Simulation summary

Within DFT-PBEsol, Ga6As5Sb (P3m1) is found to have an elastic constant C44 of 35.10 GPa, a ν_VRH of 0.252, an empirically estimated Vickers hardness of 5.817 GPa, a polycrystalline P-wave velocity of 4.659 km s⁻¹, a speed of sound (shear waves, polycrystal) of 2.683 km s⁻¹ and an elastic Debye temperature θD of 309.0 K.

NiSb4Te7 (P-3m1) (at 6 GPa) was studied in rev-vdW-DF2, where its theoretical electronic band gap equals 0.00 eV.